Computed values

1. ordered MgSn0.5Si0.5N2 in I-42m, at 1.5 GPa: HSE06 unit cell dimension a 4.486 angstrom, lattice constant c 9.449 angstrom, density 4.391 g/cm3, average nearest-neighbor distance 1.872 angstrom, distance from tin to the closest atom in its first coordination shell 2.072 angstrom, distance from Sn to its farthest first-shell neighbor 2.072 angstrom
2. CdHg3Zn4Se8 in P3m1: r²SCAN density 6.436 g/cm3, average nearest-neighbor distance 2.524 angstrom, unit cell dimension a 4.167 angstrom, lattice constant c 27.58 angstrom, mean Se-site bond distance (CN = 4) 2.567 angstrom